Calculated properties

We ran HSE06 hybrid DFT on ZnGeMoO6 in No. 60 and found that its computed least direct gap is 3.78 eV, its computed band gap with spin-orbit coupling is 3.78 eV, its density is 5.91 g/cm³ and its energy above competing phases is 58 meV/atom.
We ran HSEsol on Hf3Ca8GeO16 in No. 11 and found that its net magnetic moment is 0.00 μB/atom.
We ran r2SCAN meta-GGA on the Ba-Mg-Al compound Ba6Mg21Al2 in No. 139 and found that its density is 2.71 g/cm³, its energy above competing phases is 8 meV/atom, its cohesive energy is 2.01 eV/atom and its states at Fermi level is 0.52 per eV per atom.
When Zr3SiN in No. 63 is calculated with r2SCAN meta-GGA, the shear modulus is 103 GPa and the Young's modulus is 258 GPa.
When the (111) facet of Au5Bi2Sb4 (gold bismuth antimonide) in No. 15 is calculated with r2SCAN+D4, the surface energy is 0.58 J/m2.
When La4CuGaAs2F2 in P63/mmc is calculated with DFT (PBEsol), the surface energy of the lowest termination of the easiest face is 0.48 J/m² and the work function of the lowest termination of the easiest face is 1.94 eV.
When CrSnTe2 (chromium tin telluride) in No. 166 is calculated with r2SCAN+rVV10, the bulk modulus is 55 GPa.
When As on Se's site in LiCuZnAl2Se2S3 in C2221 is calculated with the study of a defect (r2SCAN, along one configuration coordinate), the room-temperature width of the acceptor's emission band is 0.37 eV and the defect's Huang-Rhys factor is 13.6.
We ran r2SCAN meta-GGA on ZrScGdSrS6 in No. 26 and found that its formation energy is -2.13 eV/atom.
We ran r2SCAN meta-GGA on BaSm2PdO5 (barium samarium palladium oxide) in No. 127 (remark: 4f moments left out) and found that its net magnetic moment is 0.00 μB/atom.
When La4O4SeS2 in No. 38 is calculated with r2SCAN+rVV10, averaged at 300 K, the mean hole mass is 1.28 mₑ.
We ran r2SCAN meta-GGA on ZnMn2O3 (zinc manganese oxide) in No. 12 and found that its largest atomic moment is 4.19 μB, its magnetisation is 0.00 T and its lead of parallel spins over the best other order is -77 meV per magnetic atom.